Computed values

* FeSeS (space group No. 14), (010)-oriented surface, d_slab = 13.8 Å: r2SCAN calculated Eg (direct) 0.595 eV
* MgSn2 (space group P-62m): PBEsol density of states within about 0.4 eV of the Fermi energy 0.530 states/eV per atom
* Ba-Pt-Zn-In compound BaPtZnIn (space group No. 160), (11-20)-oriented surface, d_slab = 6.7 Å: HSE06 density of states within about 0.2 eV of the Fermi energy 0.304 states/eV per atom
* LaRuIrB₂ (lanthanum ruthenium iridium boride) (space group No. 119), (100)-oriented surface, d_slab = 5.9 Å: r2SCAN average nearest-neighbor distance 2.190 Å, distance between the top and bottom atomic planes of the slab 4.569 Å, smallest interatomic separation 1.960 Å
* Bi2S2Se, I substituting for Se in a sheet, 1 in 7: r2SCAN+D4 electron work function 4.71 eV
* HfTaSi, (001) film, about 7 Å thick (on the ordered crystal's own axes): TM calculated energy band gap 0.00 eV
* ZnCd₅O₆ (zinc cadmium oxide) (space group No. 157): CHGNet 0.3.0 (machine-learned potential) compression modulus 88 GPa
* Cs₃Rb₂AuBiSb (space group No. 160): r2SCAN heat of formation -0.59 eV per atom
* Ca3Mg2Al, (110) film, about 11 Å thick, with La for the outermost Ca: r2SCAN electron work function 3.08 eV
* Al₂Te₃ (aluminum telluride) (space group No. 148): r2SCAN second-order elastic constant C44 16.81 GPa, polycrystalline Poisson's ratio ν (Hill average) 0.260, speed of sound (longitudinal, polycrystalline) 3.779 km/s, polycrystalline transverse sound velocity 2.153 km/s, elastic-constant Debye temperature TD 236.0 K
* Pd-Au-Ni-Zn compound Pd₇AuNi₄Zn₄ (space group No. 71), dopants close together: PBEsol density of states within about 0.4 eV of the Fermi energy 1.111 states/eV per atom, degree of spin polarisation around EF -26.60 %, net magnetic moment of the simulation cell (spin only) 2.992 μ_B, largest local magnetic moment (spin contribution) 0.376 μ_B
* BaMgPt2Ga2 (space group C2/m): PBEsol unit-cell edge length a 7.652 Å, unit-cell parameter b 4.402 Å, c 7.531 Å, crystallographic density Dx 9.050 g/cm³, average nearest-neighbor distance 2.757 Å, average bond length from Mg to its 12 closest atoms 2.875 Å
* Co-Pd compound Co₅Pd (space group No. 164): PET-OMat-S (machine-learned potential) second-order elastic constant C44 76.22 GPa, polycrystalline Poisson's ratio ν (Hill average) 0.281, speed of sound (longitudinal, polycrystalline) 5.629 km/s, polycrystalline transverse sound velocity 3.106 km/s, elastic-constant Debye temperature TD 453.1 K
* Ag₃LaGa₂O₆ (silver lanthanum gallium oxide) (space group No. 12): r2SCAN arithmetic mean of the Voigt and Reuss shear moduli 37.85 GPa, Hill-averaged Young's modulus 103.2 GPa, polycrystalline Poisson's ratio ν (Hill average) 0.363, speed of sound (longitudinal, polycrystalline) 5.050 km/s, polycrystalline transverse sound velocity 2.339 km/s, elastic-constant Debye temperature TD 325.8 K
* Be₂Zn₃SSe₄ (space group No. 119): HSE06 heat of formation -0.89 eV per atom
* Sc₆PtSe₂ (scandium platinum selenide) (space group No. 189), (10-10)-oriented surface, d_slab = 19.4 Å: r2SCAN+SOC (remark: doubtful: it includes the strain energy of another functional's geometry) surface energy 0.71 J m-2
* Mo₂C (molybdenum carbide) (space group No. 162): HISS calculated energy band gap 0.00 eV [expt.: MoC0.5 (alloy, β, hexagonal, P63/mmc): band gap = 0 eV (a metal, no gap)]
* Nb3CN2 (space group P21): MACE-MPA-0 (machine-learned potential) lowest zone-centre optic mode frequency (negative when imaginary) 122.6 1/cm
* Ir-In compound IrIn (space group No. 12), (010)-oriented surface, d_slab = 4.4 Å: PBEsol density of states within about 0.2 eV of the Fermi energy 0.855 states/eV per atom
* V-Ir compound VIr₃ (space group No. 194), (10-10)-oriented surface, d_slab = 9.4 Å: r2SCAN+SOC calculated energy band gap 0.00 eV
* Ti-Pt-In compound Ti₂Pt₂In (space group No. 127): HSE06 calculated energy band gap 0.00 eV
* Ga₆Al₂As₇Sb (space group No. 25), point defect S_As (site 3 of 4), substituted fraction x = 1/14: r2SCAN unit-cell edge length a 8.083 Å, unit-cell parameter b 8.165 Å, c 5.724 Å, mean distance between the dopant and its 4 nearest neighbours 2.488 Å, ΔV_atom/V_atom 0.473 %
* LuInI₆ (lutetium indium iodide) (space group No. 5), 2D sheet, number of layers: 2: PET-MAD-S 1.6+D3(BJ) (machine-learned potential) energy of cleavage 0.20 J m-2
* ordered Al₀.₅In₁.₅Cu (space group No. 42): r2SCAN+D3(BJ) density of states within about 0.4 eV of the Fermi energy 0.343 states/eV per atom